Simulation summary

formula & symmetry & functional & margin for making hydrogen at pH 7 by HSE06 [eV] & margin for making oxygen at pH 7 by HSE06 [eV] & limiting margin for splitting neutral water by HSE06 at the most stable face [eV] \\
\hline
tetragonal CuLiS$_{3}$Si(101) surface & P4$_{2}$/mnm, #136 & band alignment (HSE06, as a correction to r2SCAN+rVV10) & 1.16 & 0.79 & 0.79 \\